First-principles data

Ag2Si4BiAs5 (P1) / PBEsol / energy of mixing from AgSi2As3 and AgSi2Bi3 in the Cc structure: 16.58 meV/atom